Q: What does rev-vdW-DF2 give for BO surface species on a CoSi₂(111) slab with silicon termination?
A: The d(B_ads–Co_surf), shortest is 1.92 Å and the length of the B–O bond in the adsorbed state is 1.23 Å.

Q: What does DFT-r2SCAN give for the Σ17 [001] symmetric tilt boundary with (530) boundary planes in CsCl-type IrAl (remark: not checked against measurements)?
A: The separation work is 3.16 J m-2.

Task: estimate the PBEsol ΔSCF on r2SCAN+rVV10 geometries result for a C atom (in C4H13N2Si; bonded to 3 H and N; one of 4 alike) of the adsorbed product of the step O-H* + SiH(NMe2)3 → O-SiH(NMe2)2* + HNMe2 on amorphous SiO₂ surface with OH at an areal density of 4.1 nm⁻² (0.69 nm⁻² coverage) (remark: not checked against measurements; one small patch, and a learned potential made the glass; the surface is metastable, as it has a lower form; the product may have lower forms).
Answer: C 1s core-level shift relative to C bonded to 3 H and N in gas-phase SiH(NMe2)3 0.14 eV

Task: estimate the r2SCAN-D4//ωB97X-D3(BJ) result for the gas-phase ion-pair formation e⁻ + SiH3F → SiH3⁺ + F⁻ + e⁻ (remark: not checked against measurements).
Answer: 0 K thermochemical limit for the reaction 11.30 eV

Q: What does LC-ωPBE-D3(BJ)/SMD//B3LYP-D4 give for rupture of the Si–O linkage of Si(OH)₃-OSiH₃ (a molecular model of SiO₂) in water on attack by HO₂⁻ (whose O–O linkage stays intact) (microsolvated by 3 extra waters, 1 mol/L etchant, associative route) (remark: this method missed its lab check; the change with temperature is unreliable)?
A: The log10 of the per-bond transition state theory rate in s⁻¹ at 80 °C in 1 M etchant is 2.0.

Q: What does optB88-vdW//rev-vdW-DF2 give for CHC(O)O(ads) → CHCO(ads) + O(ads) on the Cu(111) surface (remark: not checked against measurements)?
A: The reaction energy with each species adsorbed separately is -0.04 eV.

Q: What does HSE06 ΔSCF on r2SCAN geometries give for a substitutional C impurity at the Si site neighboring a substitutional Mg impurity at the Si site in β-Si₃N₄ in No. 176 (charge -2, atom: C with 3 N at 1.32 to 1.43 Å, part of the defect) (remark: such values missed their lab check)?
A: The C 1s BE shift referenced to the carbon-on-silicon defect with charge 0 is -1.69 eV.

Q: What does HSE06 on r2SCAN geometries give for an O atom (bonded to 1 In, 1 Ga and 1 Zn at 1.91 to 2.26 Å) in amorphous In-Ga-Zn-O (In:Ga:Zn = 3:1:2) (defect-free, melt-quenched sample 5) (remark: such values missed their lab check; a learned potential made the glass)?
A: The oxygen-17 quadrupolar coupling C_Q is 3.66 MHz.

Q: What does DFT-HSE06 give for P on Si's site next to a vacancy of Si in 4H-SiC in P63mc (4H polytype, charge -2, spin 1/2, on the hexagonal site of Si and the quasi-cubic site of Si, about C1 symmetry, nucleus: Si with 4 C at 1.83 to 1.91 Å, 1.83 Å from the atom with the most spin, the higher in isotropic coupling's size of 2 such) (remark: the isotropic part lacks core polarization)?
A: The ²⁹Si A-tensor principal component of least magnitude is 28.5 MHz, the ²⁹Si hyperfine parameter A2 (principal values ordered by magnitude) is 30.8 MHz and the ²⁹Si principal hyperfine coupling constant of largest magnitude is 33.1 MHz.

Task: estimate the r2SCAN+rVV10 result for an isolated slab with 10 metal-atom layers built from bulk P21/c ZrO₂ in the (110) orientation (clean surface) (remark: not checked against measurements; the k-mesh can miss a band edge).
Answer: E_vac − E_VBM averaged over both surfaces 6.04 eV, electron affinity E_vac − EC (avg. of both sides) 1.86 eV and computed bandgap energy (counting any surface states) 4.2 eV

Task: estimate the ωB97M-V//ωB97X-D3(BJ) result for the gas-phase dissociative ionization e⁻ + GaMe(tBu) → GaMe + tBu⁺ + 2 e⁻ (remark: not checked against measurements).
Answer: 0 K thermochemical limit for the reaction 7.51 eV

Task: estimate the ωB97X-D3(BJ) result for gaseous GaH3(OH2)⁺ (doublet, cation of: aquatrihydridogallium).
Answer: shortest center-to-ligand Ga-H distance 1.523 Å, longest Ga–H distance from the central atom to a ligand 1.652 Å, Ga–O interatomic distance 2.004 Å, H-Ga-H bond angle (min.) 64 degrees, maximum H-Ga-H angle 139 degrees and smallest hydrogen–gallium–oxygen angle 101 degrees

Q: What does rev-vdW-DF2//r2SCAN+rVV10 give for the etch step (*Ge)GeF3 + HF(g) → *GeH + GeF4(g) (HF breaking the last Ge-Ge back bond; once the site has reacted with 2 F2) on Ge(100)-(2×1):F with one F per dimer atom (periodic slab with a lateral area of 1.28 nm²) (remark: r2SCAN+rVV10 missed its lab check on barriers; a higher saddle may lie on the way)?
A: The ΔE‡ relative to the adsorbed reactants is 1.95 eV and the TS energy relative to isolated reactants is 1.40 eV.

Q: What does RPBE give for a substitutional Ir impurity at the Cu site in Al₂Cu in No. 140 (remark: not checked against measurements)?
A: The relative formation energy of Ir (most stable site = 0) under extreme Cu-rich conditions, at which a native defect forms at no energy cost is 0.00 eV, the relative formation energy of Ir (most stable site = 0) under extreme Al-rich conditions, at which a native defect forms at no energy cost is 0.00 eV and the defect formation energy relative to the lowest-energy Ir site, with chemical potentials halfway between their extremes is 0.00 eV.

Task: estimate the rev-vdW-DF2 result for cyclo-CH₂CHCHCHCHCH_ads at the Ni(111) surface.
Answer: q_Bader(ads) -0.28 e, work-function difference between the surface with and without the adsorbate, one adsorbate per 0.85 nm² -1.20 eV and ω_max of the adsorbate (harmonic) 3041 1/cm

Q: What does LAK give for Pb₆Rh₃Ba in No. 63 (r2SCAN-optimized geometry with lattice parameters c < a < b)?
A: The specific Sharvin conductance, (111) plane is 0.390 ×10¹⁵ S/m².

Q: What does scalar-relativistic PBE0 give for a free pair of neutral sodium and molybdenum atoms (lowest electronic state found, head-on collision, vs. center-of-mass energy) (remark: not checked against measurements)?
A: The r_min at 1 eV is 2.150 Å, the r_min at 3 eV is 1.899 Å, the r_min at 10 eV is 1.565 Å, the r_min at 30 eV is 1.266 Å, the r_min at 100 eV is 0.956 Å and the r_min at 300 eV is 0.700 Å.

Q: What does DFT-r2SCAN give for slip by 1/2[11̄0] on the (111) plane in GaNi₃ in No. 221 (slip between atomic layers separated by 2.04 Å) (remark: not checked against measurements)?
A: The unstable stacking fault energy γ_usf with relaxation only normal to the slip plane is 790 mJ/m², the position of the unstable stacking fault as a fraction of the slip vector (normal relaxation only) is 0.53, the maximum restoring stress, relaxation along the plane normal only is 9.55 GPa and the γ-surface energy at the full slip vector, atoms relaxed only perpendicular to the slip plane is 169 mJ/m².

Task: estimate the CCSD(T)//ωB97X-D3(BJ) result for the gas-phase dissociative electron attachment e⁻ + GaH2Ph → GaH2⁻ + Ph (remark: not checked against measurements).
Answer: 0 K thermochemical limit for the reaction 2.60 eV

Task: estimate the transition-state theory on ωB97M-V//PBE0-D3(BJ) result for the gas-phase reaction La(iPr-fmd)3 + NH3 → La(NH2)(iPr-fmd)2 + HiPr-fmd (iPr-fmd: N,N'-diisopropylformamidinato) (remark: not checked against measurements; the saddle lies below the separated products; the barrier from the reactants' complex may be much higher).
Answer: log10 of the reaction frequency per molecule (s⁻¹) in 100 Pa of co-reactant at 200 °C -1.9, log10 of the reaction frequency per molecule (s⁻¹) in 100 Pa of co-reactant at 300 °C 0.4 and log10 of the reaction frequency per molecule (s⁻¹) in 100 Pa of co-reactant at 400 °C 1.9

Task: estimate the DFT-PBEsol result for diffusion of the O vacancy along the (001) twin boundary in monoclinic HfO2 (charge +2) (remark: not checked against measurements; no finite-size charge correction).
Answer: migration energy barrier in the [100] direction 1.35 eV, migration energy barrier in the [010] direction 1.17 eV and minimum migration barrier over directions, relative to the bulk value 0.39 eV

Q: What does DFT-HSE06 give for Zn on Si's site next to interstitial O in diamond cubic Si in Fd-3m (charge -1, spin 1/2, about Cs symmetry, nucleus: O with 2 Si at 1.63 Å, part of the defect, 1.63 Å from the atom with the most spin)?
A: The ¹⁷O principal hyperfine coupling constant (smallest in magnitude) is -29.3 MHz, the principal component of A(¹⁷O) with the second-largest magnitude is -29.9 MHz, the ¹⁷O HFC principal value Aii (greatest in magnitude) is -48.8 MHz and the A_iso^core(¹⁷O) is 4.75 MHz.

Q: What does r2SCAN + defect scattering theory give for a substitutional Co impurity at the W site in WSi₂ in No. 139 (remark: not checked against measurements; only the initial slope, as a whole at.% may add far less; may not be converged with the cell's size; it's magnetic in only some functionals)?
A: The orientationally averaged specific residual resistivity (dilute limit) is 62.8 μΩ cm per at.%, the specific residual resistivity along the a axis (dilute limit) is 83.9 μΩ cm per at.% and the c-axis residual resistivity per atomic percent in the dilute limit is 20.8 μΩ cm per at.%.

Q: What does DFT-r2SCAN give for an In atom (bonded to 5 O; 2.36 Å from the defect) at an O vacancy holding one H (charge +1; as H on metal; the missing O was bonded to 2 In and 1 Ga; nearest metals Ga at 1.8 Å, In at 2.3 Å, In at 2.4 Å, Ga at 3.3 Å and Zn at 3.4 Å) in InGaZnO₄ in a low-density amorphous state at 4.75 g/cm³ (remark: such values missed their lab check, which had only other elements; a learned potential made the glass)?
A: The ¹¹⁵In C_Q is -212 MHz and the EFG asymmetry parameter η is 0.45.